DFT results

trigonal YGaIn4N6 (P-3m1)
functional: LDA
remark: doubtful: it includes the strain energy of another functional's geometry
energy of mixing from YIn2N3 and GaIn2N3 in the P-3m1 structure: 24.46 meV/atom